compound  space group  system  theory  result
RuPdZnGa  No. 216  neutral ruthenium-on-zinc antisite (Ru_Zn), 32 atoms/cell  SG4  electronic density of states near the Fermi level (within about 0.4 eV) 0.492 states/eV per atom
Ti5Si3  P63/mcm  Cu substituting for Ti (15-fold site), 1 in 20  DFT-HSE06  electronic density of states near the Fermi level (within about 0.4 eV) 0.411 states/eV per atom
Ca3Mg3Pd5AuGa6  P31m  middle pair  HISS  electronic density of states near the Fermi level (within about 0.4 eV) 0.324 states/eV per atom
MoW3Cr2Pd2N2  No. 69  -  DFT-PBEsol  electronic density of states near the Fermi level (within about 0.4 eV) 0.918 states/eV per atom; alloy formation enthalpy from the P4/mmm parent compounds Mo2CrPdN and W2CrPdN -3.451 meV/atom